{"formula": "C₂₂H₁₄Cl₂O", "sg": "No. 7", "xc": "r2SCAN with spin–orbit coupling", "SOC-induced valence-band spin splitting [meV]": 0.00, "spin-orbit-induced spin splitting in the conduction band [meV]": 0.00}
{"formula": "LiBaB₉O₁₅", "sg": "No. 161", "xc": "r2SCAN with spin–orbit coupling", "SOC-induced valence-band spin splitting [meV]": 0.00, "spin-orbit-induced spin splitting in the conduction band [meV]": 0.00}
{"formula": "CdAs₂", "sg": "No. 92", "xc": "r2SCAN with spin–orbit coupling", "SOC-induced valence-band spin splitting [meV]": 50, "spin-orbit-induced spin splitting in the conduction band [meV]": 0.00}
{"formula": "Cs2GeO2S", "sg": "C2/m", "xc": "r2SCAN with spin–orbit coupling", "SOC-induced valence-band spin splitting [meV]": 0.00, "spin-splitting parameter α of the valence band [eV Å]": 0.00, "spin-orbit-induced spin splitting in the conduction band [meV]": 0.00, "spin-splitting parameter α of the conduction band [eV Å]": 0.00}
{"formula": "Sr2AgP", "sg": "R-3m", "xc": "r2SCAN with spin–orbit coupling", "SOC-induced valence-band spin splitting [meV]": 0.00, "spin-splitting parameter α of the valence band [eV Å]": 0.00, "spin-orbit-induced spin splitting in the conduction band [meV]": 0.00, "spin-splitting parameter α of the conduction band [eV Å]": 0.00}
{"formula": "Zr₂OsPdSb₂", "sg": "No. 122", "xc": "r2SCAN with spin–orbit coupling", "SOC-induced valence-band spin splitting [meV]": 0.00, "spin-orbit-induced spin splitting in the conduction band [meV]": 0.00}
{"formula": "YTiSbO₆", "sg": "No. 149", "xc": "r2SCAN with spin–orbit coupling", "SOC-induced valence-band spin splitting [meV]": 2, "spin-orbit-induced spin splitting in the conduction band [meV]": 0.00}
{"formula": "Ba₂(OH)₂BrCl", "sg": "No. 156", "xc": "r2SCAN with spin–orbit coupling", "SOC-induced valence-band spin splitting [meV]": 0.00, "spin-orbit-induced spin splitting in the conduction band [meV]": 0.00}
{"formula": "Ca5In2Sb6", "sg": "Pbam", "xc": "r2SCAN with spin–orbit coupling", "SOC-induced valence-band spin splitting [meV]": 0.00, "spin-splitting parameter α of the valence band [eV Å]": 0.00, "spin-orbit-induced spin splitting in the conduction band [meV]": 0.00, "spin-splitting parameter α of the conduction band [eV Å]": 0.00}
{"formula": "CsH₂ClF₈", "sg": "No. 2", "xc": "r2SCAN with spin–orbit coupling", "SOC-induced valence-band spin splitting [meV]": 0.00, "spin-splitting parameter α of the valence band [eV Å]": 0.00, "spin-orbit-induced spin splitting in the conduction band [meV]": 0.00, "spin-splitting parameter α of the conduction band [eV Å]": 0.00}
{"formula": "B₂F₄", "sg": "No. 14", "xc": "r2SCAN with spin–orbit coupling", "SOC-induced valence-band spin splitting [meV]": 0.00, "spin-splitting parameter α of the valence band [eV Å]": 0.00, "spin-orbit-induced spin splitting in the conduction band [meV]": 0.00, "spin-splitting parameter α of the conduction band [eV Å]": 0.00}
{"formula": "Cs₂SeBr₂Cl₄", "sg": "No. 139", "xc": "r2SCAN with spin–orbit coupling", "SOC-induced valence-band spin splitting [meV]": 0.00, "spin-splitting parameter α of the valence band [eV Å]": 0.00, "spin-orbit-induced spin splitting in the conduction band [meV]": 0.00, "spin-splitting parameter α of the conduction band [eV Å]": 0.00}
{"formula": "MgZn2F6", "sg": "P42/mnm", "xc": "r2SCAN with spin–orbit coupling", "SOC-induced valence-band spin splitting [meV]": 0.00, "spin-splitting parameter α of the valence band [eV Å]": 0.00, "spin-orbit-induced spin splitting in the conduction band [meV]": 0.00, "spin-splitting parameter α of the conduction band [eV Å]": 0.00}
{"formula": "C₁₂H₁₂Ag₂N₈Zn", "sg": "No. 114", "xc": "r2SCAN with spin–orbit coupling", "SOC-induced valence-band spin splitting [meV]": 0.00, "spin-orbit-induced spin splitting in the conduction band [meV]": 0.00}
{"formula": "BiGaZrO₅", "sg": "No. 15", "xc": "r2SCAN with spin–orbit coupling", "SOC-induced valence-band spin splitting [meV]": 0.00, "spin-splitting parameter α of the valence band [eV Å]": 0.00, "spin-orbit-induced spin splitting in the conduction band [meV]": 0.00, "spin-splitting parameter α of the conduction band [eV Å]": 0.00}
{"formula": "AuInSe₂", "sg": "No. 121", "xc": "r2SCAN with spin–orbit coupling", "SOC-induced valence-band spin splitting [meV]": 140, "spin-orbit-induced spin splitting in the conduction band [meV]": 0.00, "spin-splitting parameter α of the conduction band [eV Å]": 0.10}
{"formula": "CdTe", "sg": "No. 181", "xc": "r2SCAN with spin–orbit coupling", "SOC-induced valence-band spin splitting [meV]": 25, "spin-splitting parameter α of the valence band [eV Å]": 0.59, "spin-orbit-induced spin splitting in the conduction band [meV]": 0.00, "spin-splitting parameter α of the conduction band [eV Å]": 0.11}
{"formula": "Sr₃Pb(CO₃)₄", "sg": "No. 155", "xc": "r2SCAN with spin–orbit coupling", "SOC-induced valence-band spin splitting [meV]": 0.00, "spin-orbit-induced spin splitting in the conduction band [meV]": 36, "spin-splitting parameter α of the conduction band [eV Å]": 0.19}
{"formula": "La2P4O13", "sg": "C2221", "xc": "r2SCAN with spin–orbit coupling", "SOC-induced valence-band spin splitting [meV]": 0.00, "spin-orbit-induced spin splitting in the conduction band [meV]": 0.00}
{"formula": "NaAgPb2Br6", "sg": "R3", "xc": "r2SCAN with spin–orbit coupling", "SOC-induced valence-band spin splitting [meV]": 56, "spin-orbit-induced spin splitting in the conduction band [meV]": 210, "spin-splitting parameter α of the conduction band [eV Å]": 1.0}
{"formula": "C₂₄H₁₈Cl₂N₂PdS₂", "sg": "No. 2", "xc": "r2SCAN with spin–orbit coupling", "SOC-induced valence-band spin splitting [meV]": 0.00, "spin-splitting parameter α of the valence band [eV Å]": 0.00, "spin-orbit-induced spin splitting in the conduction band [meV]": 0.00, "spin-splitting parameter α of the conduction band [eV Å]": 0.00}
{"formula": "Fr₂HCl", "sg": "No. 166", "xc": "r2SCAN with spin–orbit coupling", "SOC-induced valence-band spin splitting [meV]": 0.00, "spin-splitting parameter α of the valence band [eV Å]": 0.00, "spin-orbit-induced spin splitting in the conduction band [meV]": 0.00, "spin-splitting parameter α of the conduction band [eV Å]": 0.00}
{"formula": "Ca2GaNbO6", "sg": "C2/m", "xc": "r2SCAN with spin–orbit coupling", "SOC-induced valence-band spin splitting [meV]": 0.00, "spin-splitting parameter α of the valence band [eV Å]": 0.00, "spin-orbit-induced spin splitting in the conduction band [meV]": 0.00, "spin-splitting parameter α of the conduction band [eV Å]": 0.00}
{"formula": "NaAlSn₂F₈", "sg": "No. 2", "xc": "r2SCAN with spin–orbit coupling", "SOC-induced valence-band spin splitting [meV]": 0.00, "spin-splitting parameter α of the valence band [eV Å]": 0.00, "spin-orbit-induced spin splitting in the conduction band [meV]": 0.00, "spin-splitting parameter α of the conduction band [eV Å]": 0.00}
{"formula": "C16H18N2Zn", "sg": "P-1", "xc": "r2SCAN with spin–orbit coupling", "SOC-induced valence-band spin splitting [meV]": 0.00, "spin-splitting parameter α of the valence band [eV Å]": 0.00, "spin-orbit-induced spin splitting in the conduction band [meV]": 0.00, "spin-splitting parameter α of the conduction band [eV Å]": 0.00}
{"formula": "BaLaAgS₃", "sg": "No. 12", "xc": "r2SCAN with spin–orbit coupling", "SOC-induced valence-band spin splitting [meV]": 0.00, "spin-splitting parameter α of the valence band [eV Å]": 0.00, "spin-orbit-induced spin splitting in the conduction band [meV]": 0.00, "spin-splitting parameter α of the conduction band [eV Å]": 0.00}
{"formula": "TlGeF₃", "sg": "No. 11", "xc": "r2SCAN with spin–orbit coupling", "SOC-induced valence-band spin splitting [meV]": 0.00, "spin-splitting parameter α of the valence band [eV Å]": 0.00, "spin-orbit-induced spin splitting in the conduction band [meV]": 0.00, "spin-splitting parameter α of the conduction band [eV Å]": 0.00}
{"formula": "C₁₀H₂₆Cl₂MgN₆O₈", "sg": "No. 2", "xc": "r2SCAN with spin–orbit coupling", "SOC-induced valence-band spin splitting [meV]": 0.00, "spin-splitting parameter α of the valence band [eV Å]": 0.00, "spin-orbit-induced spin splitting in the conduction band [meV]": 0.00, "spin-splitting parameter α of the conduction band [eV Å]": 0.00}
{"formula": "Sr2Mg(BO3)2", "sg": "C2/m", "xc": "r2SCAN with spin–orbit coupling", "SOC-induced valence-band spin splitting [meV]": 0.00, "spin-splitting parameter α of the valence band [eV Å]": 0.00, "spin-orbit-induced spin splitting in the conduction band [meV]": 0.00, "spin-splitting parameter α of the conduction band [eV Å]": 0.00}
{"formula": "Cs₂Zn₂Si₈O₁₉", "sg": "No. 5", "xc": "r2SCAN with spin–orbit coupling", "SOC-induced valence-band spin splitting [meV]": 5, "spin-orbit-induced spin splitting in the conduction band [meV]": 0.00}
{"formula": "CaCeAc₂P₄", "sg": "No. 10", "xc": "r2SCAN with spin–orbit coupling", "SOC-induced valence-band spin splitting [meV]": 0.00, "spin-splitting parameter α of the valence band [eV Å]": 0.00, "spin-orbit-induced spin splitting in the conduction band [meV]": 0.00, "spin-splitting parameter α of the conduction band [eV Å]": 0.00}
{"formula": "Hf₂ON₂", "sg": "No. 1", "xc": "r2SCAN with spin–orbit coupling", "SOC-induced valence-band spin splitting [meV]": 23, "spin-orbit-induced spin splitting in the conduction band [meV]": 0.00, "spin-splitting parameter α of the conduction band [eV Å]": 0.09}